First-principles data

According to DFT-PBEsol, Cu4Lu4Se7S (Imm2) has a mean electron mass of 0.24 m_e. At the DFT-r2SCAN level, W2AlC (P63/mmc) shows an elastic constant C33 of 369.9 GPa, an elastic constant C44 of 144.5 GPa, a Poisson's ratio (Hill average) of 0.297, a longitudinal speed of sound in a polycrystal of 5.272 km/s, a transverse speed of sound in a polycrystal of 2.832 km/s and an elastic Debye temperature of 398.7 K. At the GAM level, monoclinic FrAg₂CuSe₂ (C2/m) shows a transverse speed of sound in a polycrystal of 1.140 km/s and an elastic Debye temperature of 113.6 K. According to GLLB-SC, cubic Cs₂TlAlCl₆ (Fm3̄m) (under biaxial strain of +1.5% in the (111) plane, other dimensions fixed) has a hole mass (harmonic mean over directions) of 1.593 m_e. At the SevenNet-0 (machine-learned potential) level, orthorhombic Zr₂Ag₂Tl₃Sn (Fmmm) (remark: without LO-TO splitting) shows a top optical phonon of 138 cm-1. At the DFT-HSE06 level, SrAuBi (P4/nmm) shows a computed band gap of 0.0 eV. At the DFT-PBEsol level, monoclinic Sr₂UCu₂S₅ (C2/m) (uniaxial [001] strain of +3%) shows a net moment of 0.2 μB/atom. According to PBE0, monoclinic AsFCl₂ (Cm) (at 4 gigapascals) has a computed band gap of 4.6 eV. At the TPSS level, orthorhombic InB₃N₄ (Amm2) (+0.75% (010) biaxial strain) shows a hole mass (harmonic mean over directions) of 0.458 m_e, an energy relative to the unstrained cell of 1.527 meV/atom and a mean in-plane stress, positive in tension of 3.560 GPa. At the PET-OMat-S (machine-learned potential) level, orthorhombic Pt₂CoPdNi₄Si₄ (Amm2) (+1% (001) biaxial strain) shows a volume of 13 Å³/atom. At the r2SCAN+D3(BJ) level, monoclinic Hf₂VSe₄Te₂ (C2/m) shows a shortest distance from Se to its first shell of neighbours of 2.570 Å and a longest distance from Se to its first shell of neighbours of 2.603 Å. At the DFT-r2SCAN level, monoclinic NiAl₂ (C2/m) (under biaxial strain of +1.5% in the (100) plane, other dimensions fixed) shows a mean distance to the nearest neighbour of 2.485 Å, a shortest distance from Ni to its first shell of neighbours of 2.455 Å and a longest distance from Ni to its first shell of neighbours of 2.932 Å.